At the transition-state theory on r2SCAN+rVV10 level, one NH3 molecule in non-crystalline SiO$_{2}$ (diffusion bottleneck of a single cell, in an Si12O12 ring, centered 2.2 Å from the closest atom of the guest-free glass, closest contact d(H–O) = 2.10 Å) (remark: not checked against measurements; a learned potential made the glass; may hold only below about 10^3 Pa; a lower path may be missing; uncertain by an order of magnitude or more; a real film may be far more permeable) shows a log10(P in mol/m/s/Pa) for the given cell, dilute-gas regime, 25 °C of -24.0.